crystal  space group  system  functional  average nearest-neighbor distance [Å]  slab thickness between the outermost nuclei [Å]  minimum interatomic distance [Å]
Ir4Ni  R-3m  (0001) surface, 10.7 Å film  DFT (r2SCAN)  2.610  8.433  2.561
Sc2BiSe (10-10) surface  R-3m  6.9 Å film  DFT (r2SCAN)  2.723  6.595  2.575
CaPtPdGa2 (100) surface  P4/nmm  4.1 Å film  DFT (r2SCAN)  2.575  2.627  2.472
Ag5Cu (10-10) surface  P-3m1  12.3 Å film  DFT (r2SCAN)  2.719  12.03  2.479
CaLaRh4In2 (11-20) surface  P-6m2  4.5 Å film  DFT (r2SCAN)  2.631  2.874  2.480
CrPt3  P63/mmc  (0001) surface, 6.7 Å film  DFT (r2SCAN)  2.725  4.627  2.704
WAs2 (tungsten diarsenide)  C2/m  (010)-oriented surface, 4.9 Å film  DFT (r2SCAN)  2.513  3.714  2.411
U2TlSe6 (100) surface  Immm  5.9 Å film  DFT (PBEsol)  2.674  3.902  2.329